Computed values

L21 Co2VAl by a learned potential => cost of the cheapest exchange of two atoms by a learned potential 0.77 eV, height of the lowest other order in a small cell by a learned potential 32 meV per atom